Compound  Symmetry  Functional  Result
Th2BrCl7  P1  r²SCAN+rVV10  density 4.87 g/cm^3; decomposition energy (negative if stable) 3 meV/atom; crystal binding energy relative to isolated atoms 4.86 eV atom⁻¹
HfNbI$_{6}$  P$\bar{6}$2m  r²SCAN+D4  density 5.57 g/cm^3; decomposition energy (negative if stable) 43 meV/atom; density of states at the Fermi level 0.34 per eV per atom